cubic PrHg (100) on cubic PbS (100) by r²SCAN+rVV10 -> shortest distance across 2.75 Å, interface dipole -0.937 eV
cubic GeTe (100) on cubic C (111) by r²SCAN+rVV10 -> shortest distance across 2.08 Å
cubic Pt (100) on tetragonal LaCuOSe (102) by r²SCAN+rVV10 -> shortest distance across 2.05 Å, interface dipole 1.99 eV
hexagonal Re (0001) on cubic Lu₂Ti₂O₇ (110) by r²SCAN+rVV10 -> shortest distance across 1.96 Å, interface dipole 1.70 eV
hexagonal Y₅Si₃ (0001) on trigonal AlPO₄ (0001) by r²SCAN+rVV10 -> shortest distance across 2.22 Å, interface dipole -1.11 eV
cubic ScAl₃ (111) on hexagonal ZnO (112̄0) by r²SCAN+rVV10 -> shortest distance across 1.84 Å, interface dipole -0.180 eV
W (100) (Pm3̄n) on cubic MgTe₂ (100) by r²SCAN+rVV10 -> shortest distance across 2.73 Å, interface dipole -0.797 eV
cubic PrMg (100) on cubic PbSe (100) by r²SCAN+rVV10 -> shortest distance across 2.87 Å, interface dipole -1.43 eV